First-principles data

When Ga vacancy near the pseudomorphic Al0.25Ga0.75N/GaN(0001) interface (GaN side of interface 1, the Ga-face (0001) of GaN facing Al0.25Ga0.75N, 6.2 Å in, 4 N neighbours) is calculated with HISS (remark: one site in one model; the same calculation in HSE06 missed its lab check), the 0/-1 trap level above the GaN valence band edge is 1.74 eV, the -1/-2 trap level above the GaN valence band edge is 2.27 eV and the -2/-3 trap level above the GaN valence band edge is 2.70 eV.
When the decomposition of chemisorbed or physisorbed SiHF2 to surface-bound SiHF and F on Co/Si-terminated CoSi2(110) is calculated with harmonic transition-state theory on r2SCAN+rVV10//rev-vdW-DF2 (remark: the same calculation in rev-vdW-DF2 missed its lab check on barriers), the decadic logarithm of the forward rate coefficient in s⁻¹ at 200 °C is 5.0, the decadic logarithm of the forward rate coefficient in s⁻¹ at 300 °C is 6.5, the decadic logarithm of the forward rate coefficient in s⁻¹ at 400 °C is 7.5 and the log10 of the reverse rate constant in s⁻¹ at 300 °C, per site at unit coverages is 9.6.
When WH2Cl3 + H2 → WH3Cl2 + HCl (gas-phase protonolysis) is calculated with CCSD(T)//ωB97X-D3(BJ) (remark: the same calculation in ωB97M-V missed its lab check on transition metals' reaction enthalpies; a structure keeps a stray imaginary mode; strong spin-orbit coupling is left out), the heat of reaction ΔH at 298 K is 92.6 kJ mol⁻¹.
We ran r2SCAN+rVV10 on r2SCAN geometries on brittle cleavage parallel to the (01-12) crystallographic plane of Pd2Al3 (P-3m1) (D513, separation between layers spaced 1.93 Å, each face exposing Pd and Al) (remark: not checked against measurements; the indices depend on the axes' setting, which may be turned 180° about c from the usual one) and found that its ideal work of separation to form two surfaces relaxed with (1×1) periodicity is 3.69 J m⁻², its unrelaxed cleavage energy (total for both faces) is 3.81 J m⁻² and its ideal cleavage strength (rigid separation, estimated at the opening where the r2SCAN stress peaks) is 23.2 GPa.
When a Zn atom (bonded to 4 O; 3.81 Å from the defect) at an O vacancy holding one H (charge -1; as H on metal; the missing O was bonded to 2 Ga and 1 Zn; nearest metals Ga at 1.2 Å, Ga at 1.7 Å, Zn at 2.7 Å, Ga at 3.5 Å and Zn at 3.6 Å) in amorphous Ga-Zn oxide (Ga:Zn = 1:1) is calculated with DFT-r2SCAN (remark: not checked against measurements; a learned potential made the glass; metals trap two of the electrons; without the cell's charged background, about 0.2 eV higher per unit of positive charge; with the core hole its sign may differ), the Zn 1s binding energy shift in the initial-state approximation, relative to the Zn mean in the pristine film is 0.10 eV and the initial-state Zn 1s core-level shift (CLS) from the same atom's binding energy in the pristine structure is -0.11 eV.
When wurtzite AlN with Li on 12.5% of the cation sites and Si on 25% of the cation sites (stress-free, one quasi-random Al30Si12Li6N48 cell, uniform polarization reversal through the layered hexagonal structure) is calculated with DFT-r2SCAN (remark: the same calculation in r2SCAN+rVV10 missed its lab check; real films switch at far lower fields), the intrinsic coercive field from max. dE/dP along the path, forward switching is 31.8 MV/cm and the backward-switching intrinsic Ec, from the steepest gradient of the energy–polarization path is 31.8 MV/cm.
When B-site Ni in Al7BN8 (Cm) (chemically ordered alloy) is calculated with DFT-r2SCAN, the number of singly occupied orbitals in the +1 charge state is 2, the number of singly occupied orbitals in the 0 charge state is 3, the number of singly occupied orbitals in the -1 charge state is 2, the number of singly occupied orbitals in the -2 charge state is 1, the μ_Ni in the PAW sphere at defect charge state q = +1 is 1.39 μB and the μ_Ni in the PAW sphere at defect charge state q = 0 is 1.79 μB.
We ran r2SCAN on r2SCAN+rVV10 geometries on intact adsorbed acetone on pristine monoclinic ZrO2(-111) (adsorbed at a surface density of 0.75 × 10¹⁴ per cm²) (remark: a bond of the surface opens) and found that its adsorbate-induced vacuum level shift relative to the adsorbate-free surface is -0.18 eV.
We ran DFT-r2SCAN on the C-Ta pair (C_O–Ta_Hf) in HfO2 (hafnium oxide) (Pca2_1) (lowest formation energy configuration for each q) (remark: its two charges lie on unlike sites or axes; not checked against measurements) and found that its (+3/-1) level relative to the valence band maximum is 1.99 eV, its shift per unit pressure of the (+3/-1) defect level measured from the valence band edge, ET − EV is -2 meV/GPa and its pressure coefficient of the depth of the (+3/-1) charge transition level below the conduction band edge is 13 meV/GPa.
When monolayer GaS on a polar monolayer of CuBiP2S6 (√3×√3 on 1×1 cells, rotated by 30°, the polar layer strained to fit, the polar layer's dipole towards GaS, which lies on its side with the Cu) is calculated with rev-vdW-DF2 (remark: not checked against measurements), the Ev vs. top-surface vacuum level is -6.021 eV and the conduction band edge with respect to the vacuum level above the slab is -4.050 eV.
When Rh migration by the vacancy mechanism in IrO2 (P42/mnm) (on Ir's site, paired with a vacancy of Ir, rich limits set by the pure elements or spontaneous vacancies, ignoring other compounds) is calculated with RPBE on r2SCAN geometries (remark: the same calculation in r2SCAN missed its lab check; diffusion in real samples may be far faster), the diffusion activation energy at the equilibrium vacancy concentration under Ir-rich conditions is 6.10 eV and the diffusion activation energy at the equilibrium vacancy concentration under O-rich conditions is 4.28 eV.
When O at an interstitial site in amorphous In-Zn oxide (In:Zn = 5:1 at. ratio) (mean over 3 sites with 3 In + 1 Zn around the defect's anion) is calculated with DFT-HSE06 (remark: a learned potential made the glass; not checked against measurements; it may sooner change its charge at most sites; a lower hop is often missed), the lowest single-hop barrier (charge -2, the spare oxide ion moves on) is 0.75 eV.
When S_i migration in WC (tungsten carbide) (P-6m2) (S on the C site with that atom kicked out in the ground state, at the highest saddle point for 3D diffusion, where S has 3 W and 6 C neighbors) is calculated with DFT-r2SCAN, the energy ħω of the lower of the two S modes transverse to the diffusion path (frozen lattice) is 86 meV and the higher vibrational energy ħω of S perpendicular to the migration path (host atoms fixed) is 86 meV.
When the aqueous cleavage of the Si-O bond of Si(OH)2-O in the ring Si(OH)2O(SiH2O)4 (a cluster model of SiO2) by OH⁻ with N(CH3)4⁺ (1 M pre-complexed etchant, +3 explicit H2O, associative route) is calculated with ωB97M-V/SMD//B3LYP-D4 (remark: this method missed its lab check), the ΔE‡_elec(gas) contribution to ΔG‡ (25 °C) is 54.9 kJ mol⁻¹, the ΔΔG‡_solv (continuum model, 25 °C) is -0.4 kJ mol⁻¹, the zero-point vibrational energy (ZPVE) contribution to the Gibbs energy of activation at 25 °C is 2.0 kJ mol⁻¹, the thermal enthalpy term in the activation free energy at 25 °C is -6.4 kJ mol⁻¹ and the entropic component of the activation free energy (−TΔS, 25 °C) is 14.5 kJ mol⁻¹.
We ran harmonic transition-state theory on rev-vdW-DF2 on the reaction Ti(Cp)* → Ti* + (Cp)* on Si/Ti-terminated Ti5Si3(0001) (remark: this method missed its lab check on barriers; the program warned about an electronic state) and found that its log10 of the reverse rate constant in s⁻¹ at 300 °C, per site at unit coverages is 6.4.
We ran RPBE//rev-vdW-DF2 on the reaction Mo((CH3)3CN)2(N(CH3)2)2(g) + NH3(g) → MoN(s) + 2 CH3C(CH2)CH3(g) + 4 HCN(g) + 13/2 H2(g) (remark: this method missed its lab check, putting depositions too far uphill) and found that its electronic reaction energy ΔEr is 7.53 eV, its Gibbs free energy of reaction at 200 °C and 1 bar partial pressure of each gas is -1.21 eV, its Gibbs free energy of reaction at 300 °C and 1 bar partial pressure of each gas is -2.67 eV and its Gibbs free energy of reaction at 400 °C and 1 bar partial pressure of each gas is -4.13 eV.
We ran DFT-HSE06 on Ti-site Ni in antiferrodistortive strontium titanate (charge -1, spin 1/2, about C1 symmetry, nucleus: Ti with 6 O at 1.89 to 2.04 Å, 3.89 Å from the atom with the most spin) (remark: some of the distortion may be the host's own) and found that its site spin magnetisation (Voronoi-cell integration) is 0.002 electrons, its spin-up minus spin-down p occupation in the atom's PAW sphere is -0.001 electrons and its integrated d spin density inside the atomic PAW sphere is 0.003 electrons.
We ran RPBE on r2SCAN+rVV10 geometries on a shorted capacitor of wurtzite Al0.67Sc0.33N (0001) on Pt(111) and under W-ended WN(0001) (8 cation planes thick, ordered alloy with zigzag chains of the rarer cation, fcc Pt and NiAs-type WN strained to fit the film, abrupt single-domain model, at the top electrode) (remark: the same calculation in r2SCAN+rVV10 missed its lab check; includes any change in the interface's bonding) and found that its n-type Schottky barrier for P away from the electrode relative to P toward it is -0.69 eV.
When the reaction N-H* + N-Ga(NH2)2* → (N)2Ga(NH2)* + NH3 (condensation; following N-H* + GaMe3 → N-GaMe2* + CH4 and then N-GaMe2* + NH3 → N-GaMe(NH2)* + CH4 and then N-GaMe(NH2)* + NH3 → N-Ga(NH2)2* + CH4; the grafted Ga is bonded to one N and one NH2 of the surface) on β-phase Si3N4(0001) at coverages of 6.0 NH2 nm⁻² and 6.0 NH nm⁻² (1.50 nm² supercell) is calculated with HSE06-D3(BJ)//r2SCAN+rVV10 with a CCSD(T) cluster correction (remark: not checked against measurements; a higher saddle may lie on the way; the saddle covers only part of the step), the activation energy is 0.81 eV and the back-reaction barrier from the surface-bound products is 0.66 eV.
We ran RPBE ΔSCF on r2SCAN+rVV10 geometries on a surface Ta atom (bonded to 10 Ta, and to N of the adsorbate; level with the adsorbate-free surface's top heavy atom; one of 2 alike) beside the adsorbed product of the step NH3 → NH2* + H* (NH3 dissociates at a bond to H) on pristine Ta(110) (adsorbed at a surface density of 0.81 × 10¹⁴ per cm²) (remark: the product may have lower forms) and found that its Ta 4f7/2 binding energy (referenced to the Fermi level, calibrated to one measured line) is 22.04 eV and its ΔBE(Ta 4f7/2) vs. the substrate peak is 0.48 eV.
When a H interstitial in cubic zinc sulfide (charge -1, C2v symmetry, local vibrational mode: the highest of 3) is calculated with RPBE at r2SCAN's lattice, the vibrational wavenumber in the harmonic approximation using a cell with 64 sites and a single k point is 1204 cm^-1.
When S replacing one Si atom near the interface of the SiO2/Si(001) stack after H addition (4.0 Å deep in Si, measured from interface 1) is calculated with TASK (remark: one site in one model; one charge is only metastable; the same calculation in HSE06 missed its lab check), the defect level (0/-1) above EV of silicon is 1.18 eV.
When a single Hf adatom at an A step (with a square microfacet) of Pd(111) is calculated with transition-state theory on r2SCAN+rVV10 with PBEsol's prefactor (remark: this method missed its lab check on barriers; the adatom is metastable, as it's lower once it enters or rearranges the surface; the slab's magnetism may be an artefact; only a scale, as the barrier is under 3 kT), the on-terrace surface-diffusion hopping rate per path at 25 °C is 2.1e+11 s⁻¹, the on-terrace surface-diffusion hopping rate per path at 100 °C is 3.4e+11 s⁻¹, the on-terrace surface-diffusion hopping rate per path at 250 °C is 5.8e+11 s⁻¹ and the on-terrace surface-diffusion hopping rate per path at 400 °C is 7.9e+11 s⁻¹.
We ran LC-ωPBE-D3(BJ)/SMD//B3LYP-D4 on the breaking of the Sc-O bond by aqueous F⁻ in scandium silicate modeled as the cluster Sc(OH)2(H2O)-OSi(OH)3 (1 M etchant, 3 more waters treated explicitly, bond from the metal to the incoming group forms first) (remark: this method missed its lab check; includes the metal's uptake of water; the metal may hold too few waters; forms with a further bridge, which can be much lower, were left out) and found that its relative Gibbs energy of the pre-reactive complex (25 °C, separated reactants as zero) is -32.2 kJ mol⁻¹, its relative Gibbs energy of TS1 (Sc-F formation, 25 °C, separated reactants taken as zero) is -5.4 kJ mol⁻¹, its relative Gibbs energy of intermediate 1 (bond intact, new group other than H2O on the metal center, 25 °C, separated reactants = 0) is -53.9 kJ mol⁻¹, its Gibbs free energy of TS2 (2 H transfers) relative to the separated reactants at 25 °C is -26.8 kJ mol⁻¹, its G_rel of intermediate 2 after coordination of a new non-water ligand to the metal and before bond cleavage (25 °C, reference: separated reactants) is -26.2 kJ mol⁻¹ and its free energy at 25 °C of the third activated complex (cleavage of the Sc-O bond) with the separated reactants taken as zero is -11.3 kJ mol⁻¹.
We ran r2SCAN with HSE06 band edges on B-site Ce in c-boron nitride (remark: not converged with the cell's size; less sure for a partly filled d or f shell; the host's gap may be too narrow; not checked against measurements) and found that its (+1/0) level relative to the valence band maximum is 3.91 eV and its (+1/0) level's depth below the conduction band minimum is 1.88 eV.
When an O atom (bonded to 2 In and 2 Zn; 3.99 Å from the defect) at an O vacancy with one H 2.6 Å away (charge -1; as H on metal; the missing O was bonded to 1 In, 1 Ga and 1 Zn; the metals nearest to the vacant site are In at 1.5 Å, Ga at 1.6 Å, Ga at 2.6 Å, Ga at 3.5 Å and Ga at 3.6 Å) in amorphous form of InGaZnO4 is calculated with LAK on r2SCAN geometries (remark: such values missed their lab check; a learned potential made the glass; the structure isn't a minimum in HSE06; metals trap two of the electrons, and in HSE06 such forms are almost never as stable as charge +1), the C_Q (e²qQ/h) of ¹⁷O is 2.11 MHz.
We ran RPBE on rescaled r2SCAN geometries on a freestanding (112) thin film (t = 0.66 nm) of NbP (niobium phosphide) (I4_1md) (6 atomic planes, asymmetric terminations, Nb-terminated upper surface with an ordered array of 3.4 O adatoms per nm², 300 K, current parallel to [1-10]) (remark: not checked against measurements) and found that its width-normalised ballistic conductance for a chemical potential shift of -0.2 eV is 1.80 G₀/nm, its width-normalised ballistic conductance for a chemical potential shift of -0.1 eV is 1.82 G₀/nm, its width-normalised ballistic conductance for a chemical potential shift of +0.1 eV is 2.06 G₀/nm and its width-normalised ballistic conductance for a chemical potential shift of +0.2 eV is 2.60 G₀/nm.
We ran r2SCAN with semicore states on a Ga atom (bonded to 4 O at 1.83 to 1.85 Å) in a-GaZnO (Ga:Zn = 2:1) (pristine structure from quench run 8) (remark: such values missed their lab check; a learned potential made the glass) and found that its ⁷¹Ga NMR quadrupolar coupling parameter C_Q is 11.5 MHz.
We ran r2SCAN+rVV10 on a surface Ir atom (bonded to 9 Ir, and to O of the adsorbate; 0.1 Å above the adsorbate-free surface's top heavy atom) beside intact adsorbed SiMe3(OH) on pristine Ir(111) (adsorbed at a surface density of 0.98 × 10¹⁴ per cm²) and found that its lower end of the Ir–Ir bond-length range is 2.69 Å, its length of the longest iridium–iridium bond is 2.74 Å and its d(Ir–O_ads) is 2.21 Å.
We ran ωB97X-D3(BJ) on SiH2Cl2 + CH3SH → SiHCl2SCH3 + H2 (gas-phase protonolysis) and found that its Si-S distance (new bond, first product) is 2.09 Å, its Mayer bond order (MBO) of the newly formed Si–S bond in the first product is 1.24, its Si Hirshfeld charge (first product) is 0.31 e, its length of the new H-H bond in the second product is 0.76 Å and its H–H Mayer bond order (newly formed bond, second product) is 1.00.
We ran harmonic transition-state theory on r2SCAN+rVV10//rev-vdW-DF2 on Si2Cl6(a) → SiCl2SiCl3(a) + Cl(a) on Si-terminated Mo3Si(110) predosed to a coverage of 5.2 I atoms/nm² (surface cell area 1.35 nm²) (remark: the same calculation in rev-vdW-DF2 missed its lab check on clean surfaces' barriers; a lower path may have been missed; only an estimate, as no saddle converged; may be too fast, as any rise to the separated fragments isn't counted) and found that its decadic logarithm of the forward rate coefficient in s⁻¹ at 200 °C is -0.6, its decadic logarithm of the forward rate coefficient in s⁻¹ at 300 °C is 1.6, its decadic logarithm of the forward rate coefficient in s⁻¹ at 400 °C is 3.1 and its log10 γ (reaction probability per gas-phase collision with the surface, no blocking by the layer, 300 °C) is -9.9.
When Si-H cleavage by HF2⁻(aq) in SiH2(OH)-H (microsolvated by 3 extra waters, 1 mol/L etchant, associative route) is calculated with ωB97M-V/C-PCM//B3LYP-D4 (remark: this method missed its lab check), the relative Gibbs energy of the pre-reactive complex (25 °C, separated reactants as zero) is 21.4 kJ mol⁻¹, the relative Gibbs energy of TS1 (Si-F formation, 25 °C, separated reactants taken as zero) is 44.6 kJ mol⁻¹, the Gibbs free energy change for forming the intermediate adduct from the separated reactants at 25 °C is 23.5 kJ mol⁻¹, the ΔG‡ of TS2 (Si–H scission with H transfer, 25 °C) measured from the separated reactants is 52.2 kJ mol⁻¹ and the relative Gibbs energy of the post-reaction complex (25 °C, separated reactants as zero) is -93.3 kJ mol⁻¹.